When the gas-phase dissociation SiMe2I2 → SiMe2I + I is calculated with ωB97M-V//ωB97X-D3(BJ) (remark: not checked against measurements), the bond dissociation energy at 0 K is 3.29 eV.
We ran HSE on a pair made of an In vacancy defect and Li at the Zn position in InGaZnO4 (indium gallium zinc oxide) (P2/m, No. 10) (cation-ordered structure, In site coordinated by 6 O, average distance 2.19 Å, total magnetic moment 1 μB for q = -1 and 2 μB for q = -2, metastable configuration for q = -1) (remark: may be a broken-symmetry spin state; one charge is never the lowest (negative U)) and found that its transition level above valence band (-1/-2) is 0.88 eV and its transition level below conduction band (-1/-2) is 2.14 eV.
We ran ωB97M-V//r²SCAN+rVV10 on the reaction CF3C2H4SH → C3H4F3S* + H* (by S-H scission, opening one of the surface's Si-O bonds) on amorphous SiO2 with a methylated surface, used as a model of SiOCH, having 2.8 Si-CH3 and 1.4 OH per square nanometer (surface cell area 1.45 nm²) (remark: r2SCAN+rVV10 missed its lab check on barriers; one patch of a glass that a learned potential made; the slab may have a lower form) and found that its activation barrier (from the adsorbed state) is 1.61 eV and its transition-state energy (relative to the separated reactants) is 0.87 eV.
We ran HISS on Li at the In position in bixbyite In2O3 (on In bonded to 6 O at 2.19 Å on average, magnetization 1 μB per cell at charge -1 and 0 μB per cell at charge -2) (remark: one charge is never the lowest (negative U); such values missed their lab check) and found that its relaxation energy (charge -1, from the geometry of charge -2) is 1.27 eV, its Huang Rhys factor (charge -1, from the geometry of charge -2) is 40, its effective phonon energy (charge -1, along the -1/-2 configuration coordinate) is 28 meV, its relaxation energy (charge -2, from the geometry of charge -1) is 1.34 eV, its Huang Rhys factor (charge -2, from the geometry of charge -1) is 40 and its effective phonon energy (charge -2, along the -1/-2 configuration coordinate) is 30 meV.